DFT results

| Crystal | Space group | System | Theory | Remark | Result |
|---|---|---|---|---|---|
| tetragonal HgO | - | - | OFR2 | - | density of states within about 0.2 eV of the Fermi level 0.393 states/eV per atom; mean Fermi velocity 3.127 10⁵ m/s |
| Y<sub>4</sub>CNS<sub>2</sub> | P2/m | under biaxial strain of +1.6% in the (001) plane | HSE03 | - | density of states within about 0.2 eV of the Fermi level 0.202 states/eV per atom; energy relative to the unstrained cell 7.038 meV/atom; mean in-plane stress, positive in tension 3.851 GPa |
| Ni3Au2CuSn2 | Pm | +2.4% uniaxial strain along [100], other dimensions held | DFT-HSE06 | - | density of states within about 0.2 eV of the Fermi level 0.352 states/eV per atom |
| Cs2RbRhO6 | Fm-3m | +2% biaxial strain in the (001) plane, other dimensions held | DFT (LDA) | doubtful: the average over energy may be far from the value at the Fermi level itself, and can even change the other way | density of states within about 0.2 eV of the Fermi level 1.657 states/eV per atom |
| MnFe<sub>5</sub>Ni<sub>2</sub> | I4/mmm | - | optPBE-vdW | - | density of states within about 0.2 eV of the Fermi level 1.465 states/eV per atom; spin polarisation near the Fermi level -31.04 %; largest spin moment on one atom 2.406 μB |
| RhPdP | P4/nmm | - | r2SCAN+rVV10 | - | density of states within about 0.2 eV of the Fermi level 0.161 states/eV per atom |
| BaIrSn | P4/nmm | - | DFT-HSE06 | - | density of states within about 0.2 eV of the Fermi level 0.435 states/eV per atom |
| Co<sub>3</sub>Si<sub>2</sub> | R-3m | - | DFT-PBEsol | - | density of states within about 0.2 eV of the Fermi level 0.985 states/eV per atom; spin polarisation near the Fermi level -31.23 %; largest spin moment on one atom 0.223 μB |
| NbAu2Co | P4/mmm | - | DFT-PBEsol | - | density of states within about 0.2 eV of the Fermi level 1.336 states/eV per atom; mean Fermi velocity 1.902 10⁵ m/s; spin polarisation near the Fermi level 41.00 %; largest spin moment on one atom 1.105 μB |
| BaCu<sub>2</sub>Bi<sub>4</sub> | Cmmm | biaxially strained by +1.6% in the (010) plane, cell otherwise fixed | rev-vdW-DF2 | - | density of states within about 0.2 eV of the Fermi level 0.532 states/eV per atom; energy relative to the unstrained cell 4.535 meV/atom; mean in-plane stress, positive in tension 1.684 GPa |
| Zr<sub>2</sub>TiRh<sub>3</sub> | Immm | - | TM | - | density of states within about 0.2 eV of the Fermi level 0.492 states/eV per atom |
| Ti₆IrBi | Pm3̄ | pressure: 1.5 GPa | DFT-PBEsol | - | density of states within about 0.2 eV of the Fermi level 1.119 states/eV per atom |
| CdCu | P4/mmm | - | DFT (LDA) | - | density of states within about 0.2 eV of the Fermi level 0.253 states/eV per atom; mean Fermi velocity 13.87 10⁵ m/s |
| Mg3Pd2Zn | Cmmm | - | TM | - | density of states within about 0.2 eV of the Fermi level 0.335 states/eV per atom |
| BaCdPt | P4/nmm | under biaxial strain of +1.2% in the (001) plane | AM05 | - | density of states within about 0.2 eV of the Fermi level 0.311 states/eV per atom |
| ordered Hf<sub>0.5</sub>Ti<sub>1.5</sub>N | P4mm | - | DFT-r2SCAN | - | density of states within about 0.2 eV of the Fermi level 0.461 states/eV per atom |
| RuAl<sub>2</sub>B<sub>2</sub> | P4/mbm | - | DFT-PBEsol | - | density of states within about 0.2 eV of the Fermi level 0.240 states/eV per atom; shear modulus (Hill average) 120.8 GPa; Young's modulus (Hill average) 306.2 GPa; elastic constant C11 503.3 GPa; elastic constant C12 106.7 GPa; elastic constant C13 97.63 GPa |
| TaCr2Co5 | Cmmm | - | PBEsol+SOC | - | density of states within about 0.2 eV of the Fermi level 1.199 states/eV per atom |
| InAl3P4 | Fmmm | on the lattice of InAl3As4 | DFT (LDA) | - | density of states within about 0.2 eV of the Fermi level 0.506 states/eV per atom |
| Ta<sub>5</sub>WV<sub>4</sub> | P4/mmm | - | PBEsol+SOC | - | density of states within about 0.2 eV of the Fermi level 1.515 states/eV per atom |
| HfZrVS6 | P312 | - | r2SCAN+rVV10 | - | density of states within about 0.2 eV of the Fermi level 0.508 states/eV per atom; spin polarisation near the Fermi level 98.05 %; largest spin moment on one atom 1.216 μB |
| Al<sub>3</sub>Te<sub>2</sub>Se<sub>2</sub> | C2/m | biaxially strained by +1.5% in the (100) plane, cell otherwise fixed | vdW-DF3-opt2 | - | density of states within about 0.2 eV of the Fermi level 0.234 states/eV per atom |
| Mo<sub>3</sub>Co<sub>3</sub>Cu | R3m | at p = 8 GPa | N12 | - | density of states within about 0.2 eV of the Fermi level 1.108 states/eV per atom; spin polarisation near the Fermi level -2.83 %; largest spin moment on one atom 0.638 μB |
| In<sub>2</sub>Sn<sub>7</sub> | P-31m | - | TM | - | density of states within about 0.2 eV of the Fermi level 0.455 states/eV per atom |
| CaLaInSn | Amm2 | - | DFT-r2SCAN | - | density of states within about 0.2 eV of the Fermi level 0.540 states/eV per atom; mean Fermi velocity 3.309 10⁵ m/s; shear modulus (Hill average) 27.19 GPa; Young's modulus (Hill average) 68.45 GPa; Poisson's ratio (Hill average) 0.259; longitudinal speed of sound in a polycrystal 3.937 km/s |
| A15 Cr<sub>3</sub>Ge | - | under biaxial strain of -1.5% in the (111) plane | DFT-PBEsol | doubtful: the average over energy may be far from the value at the Fermi level itself, and can even change the other way | density of states within about 0.2 eV of the Fermi level 0.735 states/eV per atom |
| Ba<sub>2</sub>Au<sub>4</sub>InSi<sub>3</sub> | P-4m2 | - | AM05 | - | density of states within about 0.2 eV of the Fermi level 0.447 states/eV per atom |
| Ta3RhFe2Al3 | P-62m | - | optPBE-vdW | doubtful: the average over energy may be far from the value at the Fermi level itself, and can even change the other way | density of states within about 0.2 eV of the Fermi level 0.649 states/eV per atom |
| Gd<sub>2</sub>AgZn | P4/mmm | under biaxial strain of -2% in the (001) plane | DFT-PBEsol | - | density of states within about 0.2 eV of the Fermi level 0.914 states/eV per atom; mean Fermi velocity 2.730 10⁵ m/s; spin polarisation near the Fermi level 11.99 %; largest spin moment on one atom 7.123 μB; energy relative to the unstrained cell 4.721 meV/atom; mean in-plane stress, positive in tension -1.520 GPa |
| Hf<sub>3</sub>NiP | Cmcm | - | DFT-r2SCAN | - | density of states within about 0.2 eV of the Fermi level 0.428 states/eV per atom; shear modulus (Hill average) 64.82 GPa; Young's modulus (Hill average) 168.6 GPa; Poisson's ratio (Hill average) 0.300; longitudinal speed of sound in a polycrystal 4.498 km/s; transverse speed of sound in a polycrystal 2.403 km/s |
| In<sub>3</sub>BN<sub>2</sub>P<sub>2</sub> | P3m1 | - | vdW-DF2 | - | density of states within about 0.2 eV of the Fermi level 0.112 states/eV per atom |
| Ta<sub>3</sub>ZnN | Cmcm | - | DFT-HSE06 | - | density of states within about 0.2 eV of the Fermi level 0.279 states/eV per atom |